{"formula": "La6InBi2Te3", "sg": "C2/m", "xc": "r2SCAN+rVV10", "stiffness matrix element C46 [GPa]": -9.8}
{"formula": "LaAgGa3", "sg": "I4mm", "xc": "r2SCAN", "resistivity × MFP, worst axis [×10⁻¹⁶ Ω m²]": 28.4}
{"formula": "Rb2MgBr4", "sg": "P21/m", "xc": "r2SCAN+rVV10", "conduction-band effective mass along the [10−1] axis [m_e]": 0.36, "conduction-band effective mass normal to that direction [m_e]": 0.38}
{"formula": "Zr6GaTe2", "sg": "P-62m", "xc": "r2SCAN", "enthalpy of formation [eV atom⁻¹]": -0.7}
{"formula": "Ta7Nb9", "sg": "Pm-3m", "xc": "r2SCAN", "n(Ta 5d) per atom summed over filled states": 3.9, "EF-referenced center of mass of the occupied Ta 5d partial DOS [eV]": -1.63, "n(Nb 4d) per atom summed over filled states": 4.3, "EF-referenced center of mass of the occupied Nb 4d partial DOS [eV]": -1.68}
{"formula": "YZr2Fe9", "sg": "R-3m", "xc": "r2SCAN", "stiffness matrix element C11 [GPa]": 243, "stiffness matrix element C12 [GPa]": 72.9, "stiffness matrix element C13 [GPa]": 90.5, "stiffness matrix element C33 [GPa]": 258, "stiffness matrix element C44 [GPa]": 72.9, "stiffness matrix element C14 [GPa]": 8.3}
{"formula": "Pd4AgSb", "sg": "C2/m", "xc": "r2SCAN", "cell volume per atom [Å³/atom]": 16}
{"formula": "C13H21Cl2FN2Pd", "sg": "P-1", "xc": "r2SCAN+rVV10 shifted to the HSE06 gap", "direct absorption edge (α = 1 μm⁻¹) [eV]": 4.60, "calculated blueshift of the absorption onset from the bandgap [eV]": 0.04, "direct absorption edge (α = 10 μm⁻¹) [eV]": 4.81, "absorption coefficient at 589 nm from direct transitions [per μm]": 0.00, "ideal solar cell efficiency for a 0.5 μm thick absorber with direct absorption only [%]": 0.0}